{"compound": "CoPdSi₂", "space_group": "P2₁", "system": "+2.4% uniaxial strain along [100]", "method": "DFT (PBEsol)", "average DOS within approximately ±0.2 eV of the Fermi level [states/eV per atom]": 0.423, "energy relative to the unstrained structure [meV/atom]": 2.905, "σ_uniaxial (tensile > 0) [GPa]": 2.950}
{"compound": "TaNbS5", "space_group": "Pm", "method": "DFT (PBE)", "heat of formation [eV/atom]": -0.61}